First-principles data

* Ni2Si (Pnma), B interstitial migration: r2SCAN (remark: not checked against measurements; reaching this path from the most stable site may cost more) migration energy E_m along [010] excluding zero-point energy 0.52 eV, migration energy E_m along [010] including zero-point energy 0.49 eV